Computed values

[PBE] HfN2Nb (space group No. 187): elastic stiffness coefficient c33 = 577.1 GPa, elastic stiffness coefficient c44 = 132.8 GPa, ν (Hill average) = 0.260
[PBEsol] C2GeSi3 (space group No. 156): elastic stiffness coefficient c33 = 366.1 GPa, elastic stiffness coefficient c44 = 22.58 GPa
[LDA] LiNaNbO6Ta (space group No. 146): elastic stiffness coefficient c33 = 245.7 GPa, elastic stiffness coefficient c44 = 74.04 GPa, maximum zone-centre vibrational frequency of the computational cell = 930.5 1/cm, ΔE_mix vs. R3 NaLiTa2O6 and R3 NaLiNb2O6 = 1.123 meV atom⁻¹, ν (Hill average) = 0.255, polycrystalline longitudinal sound velocity = 6.293 km/s
[PBE] Bi2Li3Na3 (space group No. 187): elastic stiffness coefficient c33 = 46.67 GPa, elastic stiffness coefficient c44 = 5.85 GPa
[PBEsol] Al2C2TiV3 (space group No. 156): elastic stiffness coefficient c33 = 324.9 GPa, elastic stiffness coefficient c44 = 147.0 GPa, ν (Hill average) = 0.193, polycrystalline longitudinal sound velocity = 8.592 km/s, aggregate shear-wave velocity VS = 5.299 km/s, Debye characteristic temperature from elastic data = 757.9 K
[PBE] Cr2N2NbW (space group No. 129): elastic stiffness coefficient c33 = 503.6 GPa, elastic stiffness coefficient c44 = 75.02 GPa, ν (Hill average) = 0.305, polycrystalline longitudinal sound velocity = 6.821 km/s, aggregate shear-wave velocity VS = 3.614 km/s, Debye characteristic temperature from elastic data = 540.9 K
[PBEsol] AlO6ScY2 (space group No. 146): elastic stiffness coefficient c33 = 171.0 GPa, elastic stiffness coefficient c44 = 88.77 GPa, ν (Hill average) = 0.268, polycrystalline longitudinal sound velocity = 7.279 km/s, aggregate shear-wave velocity VS = 4.100 km/s, Debye characteristic temperature from elastic data = 603.0 K
[PBEsol] Al2CuPt (space group No. 123): elastic stiffness coefficient c33 = 185.4 GPa, elastic stiffness coefficient c44 = 93.58 GPa
[PBE] Hf5N6Zr (space group No. 189): elastic stiffness coefficient c33 = 534.3 GPa, elastic stiffness coefficient c44 = 119.1 GPa, ν (Hill average) = 0.244, polycrystalline longitudinal sound velocity = 6.121 km/s, aggregate shear-wave velocity VS = 3.560 km/s, Debye characteristic temperature from elastic data = 515.9 K
[PBEsol] Ca3Cd2La3 (space group No. 166): elastic stiffness coefficient c33 = 49.96 GPa, elastic stiffness coefficient c44 = 11.49 GPa, maximum zone-centre vibrational frequency of the computational cell = 231.9 1/cm, ν (Hill average) = 0.344, polycrystalline longitudinal sound velocity = 2.947 km/s, aggregate shear-wave velocity VS = 1.438 km/s
[PBE] C5Hf3Zr2 (space group No. 166): elastic stiffness coefficient c33 = 450.3 GPa, elastic stiffness coefficient c44 = 184.2 GPa
[PBEsol] Al3BiO6 (space group R3): elastic stiffness coefficient c33 = 313.6 GPa, elastic stiffness coefficient c44 = 82.79 GPa, maximum zone-centre vibrational frequency of the computational cell = 734.2 1/cm, ν (Hill average) = 0.280, polycrystalline longitudinal sound velocity = 7.027 km/s, aggregate shear-wave velocity VS = 3.885 km/s
[PBEsol] HgSSeZn (space group No. 160): elastic stiffness coefficient c33 = 108.3 GPa, elastic stiffness coefficient c44 = 18.53 GPa
[PBEsol] SnGe (space group P63mc): elastic stiffness coefficient c33 = 116.7 GPa, elastic stiffness coefficient c44 = 25.74 GPa, ν (Hill average) = 0.250, polycrystalline longitudinal sound velocity = 4.140 km/s, aggregate shear-wave velocity VS = 2.389 km/s, Debye characteristic temperature from elastic data = 258.4 K
[LDA] GeLaNbO8Si (space group No. 119): elastic stiffness coefficient c33 = 402.4 GPa, elastic stiffness coefficient c44 = 64.40 GPa, maximum zone-centre vibrational frequency of the computational cell = 1034 1/cm, ΔE_mix vs. I-4m2 LaSi2NbO8 and I-4m2 LaGe2NbO8 = -9.367 meV atom⁻¹, ν (Hill average) = 0.336, polycrystalline longitudinal sound velocity = 7.459 km/s
[PBEsol] GeHfO8SiSn (space group No. 119): elastic stiffness coefficient c33 = 438.6 GPa, elastic stiffness coefficient c44 = 82.77 GPa, maximum zone-centre vibrational frequency of the computational cell = 968.5 1/cm, ΔE_mix vs. I-4m2 HfSnSi2O8 and I-4m2 HfSnGe2O8 = 2.402 meV atom⁻¹, ν (Hill average) = 0.314, polycrystalline longitudinal sound velocity = 7.107 km/s
[PBEsol] O4SiSn (space group No. 109): elastic stiffness coefficient c33 = 570.0 GPa, elastic stiffness coefficient c44 = 97.11 GPa, maximum zone-centre vibrational frequency of the computational cell = 854.9 1/cm, ν (Hill average) = 0.308, polycrystalline longitudinal sound velocity = 7.677 km/s, aggregate shear-wave velocity VS = 4.042 km/s
[GFN1-xTB (tight binding)] MoS4Ti (space group No. 187) (remark: doubtful: it relaxed to a cell whose proportions differ from the given one's by over 8%): elastic stiffness coefficient c33 = 81.64 GPa, elastic stiffness coefficient c44 = 3.42 GPa, ν (Hill average) = 0.349
[PBEsol] C2Zr3 (space group No. 167): elastic stiffness coefficient c33 = 337.5 GPa, elastic stiffness coefficient c44 = 96.55 GPa, ν (Hill average) = 0.305, polycrystalline longitudinal sound velocity = 6.714 km/s, aggregate shear-wave velocity VS = 3.557 km/s, Debye characteristic temperature from elastic data = 479.2 K
[PBE] ZrMoN2 (space group P-6m2): elastic stiffness coefficient c33 = 396.8 GPa, elastic stiffness coefficient c44 = 130.7 GPa
[PBEsol] Cl6Cs5Rb (space group No. 164): elastic stiffness coefficient c33 = 20.35 GPa, elastic stiffness coefficient c44 = 11.11 GPa
[PBEsol] Al3NiRu (space group No. 107): elastic stiffness coefficient c33 = 272.0 GPa, elastic stiffness coefficient c44 = 105.7 GPa
[PBEsol] AsK4PZn (space group No. 160): elastic stiffness coefficient c33 = 44.09 GPa, elastic stiffness coefficient c44 = 4.85 GPa, ν (Hill average) = 0.294, polycrystalline longitudinal sound velocity = 3.582 km/s, aggregate shear-wave velocity VS = 1.936 km/s, Debye characteristic temperature from elastic data = 198.3 K
[PBEsol] AlGaInO6Sc (space group No. 146): elastic stiffness coefficient c33 = 245.4 GPa, elastic stiffness coefficient c44 = 79.75 GPa, maximum zone-centre vibrational frequency of the computational cell = 656.4 1/cm, ΔE_mix vs. R3 ScInAl2O6 and R3 ScInGa2O6 = 6.579 meV atom⁻¹, ν (Hill average) = 0.299, polycrystalline longitudinal sound velocity = 7.285 km/s